RbAu4In2 [I4/mcm] (r2SCAN structure) was studied in DFT (r2SCAN), where its ballistic conductance per unit area across the (001) plane equals 0.530 ×10¹⁵ S/m², its ballistic conductance per unit area across the (100) plane equals 0.298 ×10¹⁵ S/m², its ballistic conductance per unit area across the (110) plane equals 0.288 ×10¹⁵ S/m², its ballistic conductance per unit area across the (101) plane equals 0.439 ×10¹⁵ S/m² and its ballistic conductance per unit area across the (111) plane equals 0.404 ×10¹⁵ S/m².